Within r2SCAN, a missing As atom near the interface of Al2O3 on In0.5Ga0.5As(001) terminated by cations (1.9 Å into the In0.5Ga0.5As from interface 2, the lower cation-terminated (001) face of In0.5Ga0.5As against Al2O3, at a site bonded to 2 Ga + 2 In) (remark: one site in one model; shallow levels aren't counted; includes a wider rearrangement of the stack) is found to have a defect charge q stable over the whole In0.5Ga0.5As bandgap of 1 e.